Simulation summary

Calculations on beta-tridymite silicon(IV) oxide in P6₃/mmc with GGA-PBEsol yield a lowest optical phonon at the zone centre (negative if imaginary) of -80.56 cm⁻¹.